DFT results

At the MACE-MPA-0 (machine-learned potential) level, As2CaGa2O7 (R32) shows a lowest optical phonon at the zone centre (negative if imaginary) of -62.51 cm⁻¹. At the MACE-MPA-0 (machine-learned potential) level, Na2O6TeTi (R3) (-2.4% isotropic strain within the (0001) plane) shows a lowest optical phonon at the zone centre (negative if imaginary) of 143.9 cm⁻¹. At the HSE06 hybrid DFT level, AuCMnSc2 (P4/mmm) (4 GPa) (remark: not the ground state) shows a lowest optical phonon at the zone centre (negative if imaginary) of 87.06 cm⁻¹. According to r2SCAN meta-GGA, BaCd2O4Rb2 (C2/m) (in the unit cell of Cs2BaCd2O4) has a lowest optical phonon at the zone centre (negative if imaginary) of 49.61 cm⁻¹. At the HSE06+D3(BJ) level, NbS2 (R-3m) (at 1 GPa) shows a lowest optical phonon at the zone centre (negative if imaginary) of 241.1 cm⁻¹. According to MACE-MPA-0 (machine-learned potential), Zr2AsP (R3m) has a lowest optical phonon at the zone centre (negative if imaginary) of 129.7 cm⁻¹. According to r2SCAN meta-GGA, La2Ru3Pt (R-3m) has a lowest optical phonon at the zone centre (negative if imaginary) of 76.08 cm⁻¹. At the SevenNet-l3i5 (machine-learned potential) level, Mg2OSc2Si2 (I4/mmm) shows a lowest optical phonon at the zone centre (negative if imaginary) of 106.5 cm⁻¹. According to r2SCAN meta-GGA, BaLaTe2 (R-3m) (-1% isotropic strain within the (0001) plane) has a lowest optical phonon at the zone centre (negative if imaginary) of 83.30 cm⁻¹. According to PET-MAD-S 1.6 (machine-learned potential), Sr6Ca2N4Se (R3m) (+1.6% biaxial strain in the (0001) plane) has a lowest optical phonon at the zone centre (negative if imaginary) of 54.57 cm⁻¹. At the PET-OMat-S (machine-learned potential) level, As3HgMgPSn2 (P1) (+2.25% isotropic strain within the (001) plane) shows a lowest optical phonon at the zone centre (negative if imaginary) of 38.67 cm⁻¹. At the PBEsol+D3 level, BrI (P21/c) (4 GPa) shows a lowest optical phonon at the zone centre (negative if imaginary) of 25.69 cm⁻¹. According to r2SCAN meta-GGA, Ga3In2P3Sb2 (R3m) has a lowest optical phonon at the zone centre (negative if imaginary) of 30.20 cm⁻¹. At the HSE06 hybrid DFT level, chalcopyrite CdGeP2 (I-42d) (-1% isotropic strain within the (110) plane) shows a lowest optical phonon at the zone centre (negative if imaginary) of 65.59 cm⁻¹. According to r2SCAN meta-GGA, Al4Ga3Sb7 (I-4m2) has a lowest optical phonon at the zone centre (negative if imaginary) of 38.26 cm⁻¹, a mean lattice thermal conductivity at 300 K of 33.21 W/(m K), a lattice thermal conductivity across the c axis at 300 K of 37.91 W/(m K) and a mean lattice thermal conductivity at 300 K with a single isotope of each element of 33.90 W/(m K). At the DFT (PBEsol) level, Mo3Rh (Fm-3m) shows a lowest optical phonon at the zone centre (negative if imaginary) of -115.0 cm⁻¹. At the vdW-DF3-opt2 level, In2ZrBr6 (P-3m1) shows a lowest optical phonon at the zone centre (negative if imaginary) of -32.33 cm⁻¹. At the DFT (PBEsol) level, Ba2Bi3PZn4 (C222) shows a lowest optical phonon at the zone centre (negative if imaginary) of 41.59 cm⁻¹. According to DFT (PBEsol), InO4W (P21/c) has a lowest optical phonon at the zone centre (negative if imaginary) of 81.88 cm⁻¹. According to DFT (PBEsol), B5N2P2Sb (R3m) has a lowest optical phonon at the zone centre (negative if imaginary) of 76.22 cm⁻¹. At the DFT (PBEsol) level, Hg2MgS6Zn3 (P3m1) (1.5 GPa) shows a lowest optical phonon at the zone centre (negative if imaginary) of 19.76 cm⁻¹. At the HSE06 hybrid DFT level, ScSnTe (P4/nmm) (+1% biaxial strain in the (001) plane, other dimensions held) shows a lowest optical phonon at the zone centre (negative if imaginary) of -26.32 cm⁻¹. According to DFT (PBEsol), C4GeSn5 (Cm) has a lowest optical phonon at the zone centre (negative if imaginary) of 47.57 cm⁻¹. According to DFT-LDA, Al4AsSb3 (Pmm2) has a lowest optical phonon at the zone centre (negative if imaginary) of 62.59 cm⁻¹. According to DFT (PBEsol), AlCuHg2Se4 (I-42m) has a lowest optical phonon at the zone centre (negative if imaginary) of 34.61 cm⁻¹. According to r2SCAN meta-GGA, Cu2O2ScTe2Y (P4mm) has a lowest optical phonon at the zone centre (negative if imaginary) of 47.04 cm⁻¹, a mean electronic relative permittivity of 9.320 and a long-wavelength refractive index (mean over directions) of 3.053. At the DFT (PBEsol) level, Ag3NbTa (Cmcm) shows a lowest optical phonon at the zone centre (negative if imaginary) of 71.26 cm⁻¹. At the DFT-LDA level, Cd3SnSe2Te2 (Fmm2) shows a lowest optical phonon at the zone centre (negative if imaginary) of 27.81 cm⁻¹. At the r2SCAN meta-GGA level, Ca2CuIO2 (R-3m) shows a lowest optical phonon at the zone centre (negative if imaginary) of 68.76 cm⁻¹, a mean lattice thermal conductivity at 300 K of 5.472 W/(m K), a lattice thermal conductivity across the c axis at 300 K of 6.273 W/(m K), a lattice thermal conductivity along the c axis at 300 K of 3.870 W/(m K) and a mean lattice thermal conductivity at 300 K with a single isotope of each element of 5.524 W/(m K). At the PET-MAD-S 1.6 (machine-learned potential) level, Ag5Pd (R32) shows a lowest optical phonon at the zone centre (negative if imaginary) of 70.79 cm⁻¹. At the r2SCAN meta-GGA level, ZnGa2Se4 (P-42m) shows a lowest optical phonon at the zone centre (negative if imaginary) of 77.38 cm⁻¹. At the DFT (PBEsol) level, CaO2Sr (P4/mmm) (4 GPa) shows a lowest optical phonon at the zone centre (negative if imaginary) of 153.0 cm⁻¹, a mean lattice thermal conductivity at 300 K of 10.02 W/(m K), a lattice thermal conductivity across the c axis at 300 K of 10.48 W/(m K), a lattice thermal conductivity along the c axis at 300 K of 9.099 W/(m K) and a mean lattice thermal conductivity at 300 K with a single isotope of each element of 10.10 W/(m K).